DFT results

* cavoite (CaV3O7): r²SCAN+U heat of formation -2.72 eV per atom
* Ag2CdZn3Ga2S8 in #1, N atom occupying a S lattice site (N_{S}), at (0.85, 0.82, 0.74) on Wyckoff site 1a, growth optimized to form this defect: r²SCAN with HSE06 band edges energy of formation for net charge +1 with the electron chemical potential at the VBM 4.05 eV, energy of formation for net charge 0 with the electron chemical potential at the VBM 3.34 eV, energy of formation for net charge -1 with the electron chemical potential at the VBM 4.07 eV
* anti-Ruddlesden-Popper Sr4P2O, (001) face, outermost layer Sr, subsurface P: r²SCAN+rVV10 surface energy γ 0.71 J/m2
* KLaS2 in R-3m, interstitial S, in the growth that favours it most: r²SCAN+rVV10 with HSE06 band edges formation energy for EF in the middle of the band gap 1.24 eV
* Fe2VS3 in #11: r²SCAN+rVV10 layer exfoliation energy 20.2 meV/Å², E_exfoliation 62 meV atom⁻¹, monolayer ionization energy 5.44 eV, electron affinity of an isolated layer 5.00 eV
* CaAuIn2 in Cmcm, dilute Sn solute: DFT-r2SCAN (remark: it replaces In; with a chemical potential of -0.26 eV for the replaced atom) solution enthalpy referenced to the pure solute element -0.05 eV
* Y2NiAlO6 in #14, (001) face, outermost layer half a plane of O, subsurface NiAl, from the bulk band edges: DFT-HSE06 IP 6.99 eV
* perovskite CaHfS3, antisite Ca on the Hf sublattice (Ca_{Hf}): r²SCAN with HSE06 band edges (remark: further charges may be stable) (-1/-2) level relative to the valence band maximum 0.38 eV, (-1/-2) level's depth below the conduction band minimum 1.96 eV
* SrP2 in #14, Se atom occupying a P lattice site (Se_{P}), 4e site at (0.29, 0.63, 0.93), most favorable growth conditions for the defect: r²SCAN with HSE06 band edges energy of formation for net charge +1 with the electron chemical potential at the VBM 1.62 eV, energy of formation for net charge -1 with the electron chemical potential at the VBM 3.16 eV
* monoclinic Ga2Se3, antisite Se on the Ga sublattice (Se_{Ga}), 4a site at (0.03, 0.25, 0.5): r²SCAN with HSE06 band edges (-2/-3) level relative to the valence band maximum 2.03 eV, (-2/-3) level's depth below the conduction band minimum 0.08 eV
* D023 HfAl3 in I4/mmm, (101) surface, ending in half a plane of Al over Al, Al and Hf: DFT-r2SCAN WF 4.45 eV
* NiPt3 in I4/mmm, (101) surface, ending in half a plane of Ni over Pt: DFT-r2SCAN WF 4.91 eV
* beta-Al2TiO5 in Cmcm, F on O's site, site 8f at 0 0.04 0.62: r²SCAN with HSE06 band edges no. of unpaired e⁻ (charge +1) 0.00, no. of unpaired e⁻ (charge 0) 1
* V2Pd3 in #139, (103) face, outermost layer half a plane of Pd, subsurface V, Pd and Pd: DFT-r2SCAN WF 4.31 eV
* Nd3ReO7 in Cmcm, (101) surface, ending in O over O and O: DFT-r2SCAN WF 3.55 eV
* YScTe3 in #11, (10-1) face, outermost layer Te, subsurface Te and Sc: r²SCAN+rVV10 surface energy γ 0.31 J/m2
* HgZn3S4 in #31, (110) face, outermost layer HgS, subsurface ZnS, from the bulk band edges: DFT-r2SCAN electron affinity (EA) 4.28 eV
* CaGeN2 in I-42d: DFT-r2SCAN theoretical direct gap Eg^dir 3.35 eV
* ErCuS2 in #62, S-site vacancy (V_{S}), growth environment most conducive to this defect, lattice site 4c (0.3, 0.25, 0.26): r²SCAN with HSE06 band edges (remark: further charges may be stable) formation energy for EF in the middle of the band gap 3.30 eV
* K2ThSeS2 in #12, Y atom occupying a Th lattice site (Y_{Th}): r²SCAN+rVV10 with HSE06 band edges spectral width of the emission at T = 300 K (e⁻ capture, initial q = 0) 0.54 eV
* BaGaSnH in #156, H-site vacancy (V_{H}): r²SCAN with HSE06 band edges zero-phonon line for electron capture in charge state +1 0.46 eV, E_rel (e⁻ capture at q = +1) 0.25 eV, average phonon energy ⟨ħω⟩ for electron trapping at a defect of charge +1 22 meV, lower limit of the Huang-Rhys parameter for electron capture at q = +1 11.1, classical electron capture barrier for charge state +1 0.04 eV
* LiNbO3-type MgSnO3, interstitial Mg (Mg_{i}), in the growth regime where the defect forms most readily: r²SCAN with HSE06 band edges (remark: further charges may be stable) energy of formation for net charge +2 with the electron chemical potential at the VBM -4.08 eV, energy of formation for net charge +1 with the electron chemical potential at the VBM -0.09 eV, energy of formation for net charge 0 with the electron chemical potential at the VBM 4.01 eV
* Mg2HgCdSe4 in #121, Li atom occupying a Mg lattice site (Li_{Mg}): r²SCAN+rVV10 with HSE06 band edges no. of unpaired e⁻ (charge +1) 0.00, no. of unpaired e⁻ (charge 0) 1, no. of unpaired e⁻ (charge -1) 0.00
* A15 Ta3Sn, (110) face, outermost layer Ta, subsurface Ta and Ta: DFT-r2SCAN WF 3.58 eV